First-principles data

We ran PBEsol on α-Cr2O3 (under uniaxial strain of +2.25% in the [11-20] direction, other dimensions fixed) and found that its avg. NN distance rNN is 1.950 angstrom, its shortest bond length from O to its first coordination sphere is 1.949 angstrom and its distance from oxygen to the furthest atom in its first coordination sphere is 2.011 angstrom.
We ran LDA on Ga2AlAs3 [P3m1] and found that its avg. NN distance rNN is 2.433 angstrom, its a-axis lattice constant is 3.978 angstrom, its c lattice constant is 9.737 angstrom and its ⟨dNN⟩ (As site, 4-fold coordination) is 2.436 angstrom.
When ordered NbAs0.5P0.5 [Pc, no. 7] (under uniaxial strain of -1.5% in the [100] direction, other dimensions fixed) is calculated with r2SCAN, the avg. NN distance rNN is 2.542 angstrom, the shortest bond length from As to its first coordination sphere is 2.550 angstrom and the distance from arsenic to the furthest atom in its first coordination sphere is 2.606 angstrom.
We ran PBE on beta-AgBiSe2 (+2.4% biaxial (11-20) strain at constant perpendicular cell length) and found that its avg. NN distance rNN is 2.948 angstrom, its shortest bond length from Bi to its first coordination sphere is 3.013 angstrom and its distance from bismuth to the furthest atom in its first coordination sphere is 3.022 angstrom.
When a sheet of ZnSnI4 is calculated with PBE, the avg. NN distance rNN is 2.954 angstrom, the z_max − z_min of the atomic positions is 3.530 angstrom, the a-axis lattice constant is 4.286 angstrom, the unit-cell parameter b is 7.725 angstrom and the ⟨dNN⟩ (Zn site, 6-fold coordination) is 2.917 angstrom.
When Au2Pb [Fd-3m] (-0.8% biaxial strain in the (001) plane) is calculated with r2SCAN, the avg. NN distance rNN is 2.986 angstrom, the shortest bond length from Pb to its first coordination sphere is 3.315 angstrom and the distance from lead to the furthest atom in its first coordination sphere is 3.478 angstrom.
We ran PBEsol on Pb2HfNbO6 [I4mm, no. 107] (at the lattice parameters of Pb2HfTiO6) and found that its avg. NN distance rNN is 2.138 angstrom and its ⟨dNN⟩ (Nb site, 6-fold coordination) is 1.985 angstrom.
When BiInO3 [Pnma, no. 62] (+3% biaxial (001) strain at constant perpendicular cell length) is calculated with PBE, the avg. NN distance rNN is 2.242 angstrom, the shortest bond length from Bi to its first coordination sphere is 2.221 angstrom and the distance from bismuth to the furthest atom in its first coordination sphere is 2.290 angstrom.
We ran PBEsol on a sheet of HfSn3Se6S2 (isotropic in-plane strain of +1.5%) and found that its avg. NN distance rNN is 2.654 angstrom, its z_max − z_min of the atomic positions is 3.180 angstrom, its shortest bond length from Sn to its first coordination sphere is 2.629 angstrom and its distance from tin to the furthest atom in its first coordination sphere is 2.719 angstrom.
We ran rev-vdW-DF2 on GaVSn2 [R3m, no. 160] (at the lattice parameters of GaVGe2) and found that its avg. NN distance rNN is 2.690 angstrom and its mean first-shell distance at the Sn site is 2.930 angstrom.
We ran PBE on Ba2SrSn3O9 [P-3m1, no. 164] (at the lattice parameters of Ba2SrTi3O9) and found that its avg. NN distance rNN is 2.180 angstrom and its ⟨dNN⟩ (Sn site, 3-fold coordination) is 2.015 angstrom.
We ran PBEsol on HgCdSeTe [Pmm2] (on the lattice of HgZnSeTe) and found that its avg. NN distance rNN is 2.604 angstrom and its ⟨dNN⟩ (Cd site, 4-fold coordination) is 2.630 angstrom.
When Rb2SnBrClI4 [I4mm, no. 107] (at the lattice parameters of Cs2SnBrClI4) is calculated with r2SCAN, the avg. NN distance rNN is 3.022 angstrom and the ⟨dNN⟩ (Rb site, 12-fold coordination) is 4.085 angstrom.
When a sheet of ScBiSb2Te6 (isotropic in-plane strain of +1.5%) is calculated with PBEsol, the avg. NN distance rNN is 2.949 angstrom, the z_max − z_min of the atomic positions is 7.189 angstrom, the shortest bond length from Bi to its first coordination sphere is 2.970 angstrom and the distance from bismuth to the furthest atom in its first coordination sphere is 3.300 angstrom.
We ran PBE+D3(BJ) on TaTi3Se8 [P-3m1, no. 164] (+3.6% biaxial (0001) strain at constant perpendicular cell length) and found that its avg. NN distance rNN is 2.583 angstrom, its shortest bond length from Ta to its first coordination sphere is 2.626 angstrom and its distance from tantalum to the furthest atom in its first coordination sphere is 2.626 angstrom.
We ran PBEsol on ordered Mg0.375Cd0.625O [Pm, no. 6] (at the lattice parameters of Mg3Zn5O8) and found that its avg. NN distance rNN is 1.947 angstrom and its ⟨dNN⟩ (Cd site, 4-fold coordination) is 2.093 angstrom.
When SnGe [P-6m2] (+3% biaxial strain in the (11-20) plane, other dimensions held) is calculated with PBEsol, the avg. NN distance rNN is 2.608 angstrom, the shortest bond length from Sn to its first coordination sphere is 2.686 angstrom and the distance from tin to the furthest atom in its first coordination sphere is 2.917 angstrom.
When B2O3 [R-3c, no. 167] (+3% biaxial (0001) strain at constant perpendicular cell length) is calculated with r²SCAN+rVV10, the avg. NN distance rNN is 1.378 angstrom, the shortest bond length from B to its first coordination sphere is 1.378 angstrom and the distance from boron to the furthest atom in its first coordination sphere is 1.378 angstrom.
When Fe9PtPdNi [Amm2, no. 38] (-4.5% biaxial (100) strain at constant perpendicular cell length) is calculated with PBEsol, the avg. NN distance rNN is 2.394 angstrom, the shortest bond length from Fe to its first coordination sphere is 2.357 angstrom and the distance from iron to the furthest atom in its first coordination sphere is 2.554 angstrom.
When wurtzite GaSb [P63mc] (+2.4% uniaxial strain along [11-20], other dimensions held) is calculated with PBEsol, the avg. NN distance rNN is 2.657 angstrom, the shortest bond length from Sb to its first coordination sphere is 2.657 angstrom and the distance from antimony to the furthest atom in its first coordination sphere is 2.672 angstrom.
We ran PBEsol on a sheet of In2SeS (+2.4% biaxial strain in its plane) and found that its avg. NN distance rNN is 2.603 angstrom, its z_max − z_min of the atomic positions is 5.146 angstrom, its shortest bond length from In to its first coordination sphere is 2.560 angstrom and its distance from indium to the furthest atom in its first coordination sphere is 2.781 angstrom.
We ran PBE on a sheet of MoSnSSe3 and found that its avg. NN distance rNN is 2.530 angstrom, its z_max − z_min of the atomic positions is 3.138 angstrom, its a-axis lattice constant is 3.574 angstrom, its unit-cell parameter b is 6.823 angstrom and its ⟨dNN⟩ (Mo site, 6-fold coordination) is 2.531 angstrom.
When In3AsSb2 [P3m1, no. 156] is calculated with PBEsol, the avg. NN distance rNN is 2.737 angstrom, the a-axis lattice constant is 4.502 angstrom, the c lattice constant is 22.19 angstrom and the ⟨dNN⟩ (In site, 4-fold coordination) is 2.765 angstrom.
When TlGeI3 [R3m] (+1.6% uniaxial strain along [0001], other dimensions held) is calculated with r2SCAN, the avg. NN distance rNN is 2.888 angstrom, the shortest bond length from Ge to its first coordination sphere is 2.747 angstrom and the distance from germanium to the furthest atom in its first coordination sphere is 3.371 angstrom.